DFT results

crystal  space group  system  method  remark  result
beta-Ga2O3  -  S-Zn pair (S(O)–Zn(Ga)), charge 0, spin 1/2, on the Ga site with 4 O at a mean 1.84 Å and the O site with 3 Ga at a mean 1.91 Å, about Cs symmetry, nucleus: Ga with 5 O at 1.94 to 2.12 Å and 1 S at 2.32 Å, 2.32 Å from the atom with the most spin, mean of 2 alike  PBEsol on HSE06 geometries  this charge is never the stable one; the sign means little, as η is near 1  quadrupole coupling eQVzz/h of ⁶⁹Ga -10.2 MHz
wurtzite GaN  P63mc  Ca on Ga's site next to Zn on Ga's site, charge -1, spin 1/2, about Cs symmetry, nucleus: Ga with 4 N at 1.92 to 1.94 Å, 1.92 Å from the atom with the most spin, mean of 2 alike  DD-PBE0 on HSE06 geometries  -  quadrupole coupling eQVzz/h of ⁶⁹Ga 10.7 MHz; net spin on the atom (in its Voronoi cell) -0.005 electrons